Computed values

r2SCAN run on TaHfScO₆ (No. 102) finished: rms displacement at 298 K (O, c) = 0.067 Å, rms displacement at 298 K (O, perpendicular to c) = 0.077 Å
r2SCAN run on MgBaSi (No. 62) finished: rms displacement at 298 K (Ba, a) = 0.107 Å, rms displacement at 298 K (Ba, b) = 0.108 Å, rms displacement at 298 K (Ba, c) = 0.128 Å, rms displacement at 298 K (Mg, a) = 0.113 Å, rms displacement at 298 K (Mg, b) = 0.113 Å, rms displacement at 298 K (Mg, c) = 0.129 Å
r2SCAN run on VZrP (No. 62) finished: rms displacement at 298 K (P, a) = 0.060 Å, rms displacement at 298 K (P, b) = 0.057 Å, rms displacement at 298 K (P, c) = 0.065 Å
r2SCAN run on Na2Al2Si3O10·2H2O (Fdd2) finished: rms displacement at 298 K (H, a) = 0.201 Å, rms displacement at 298 K (H, b) = 0.200 Å, rms displacement at 298 K (H, c) = 0.202 Å, rms displacement at 298 K (Si, a) = 0.076 Å, rms displacement at 298 K (Si, b) = 0.080 Å, rms displacement at 298 K (Si, c) = 0.076 Å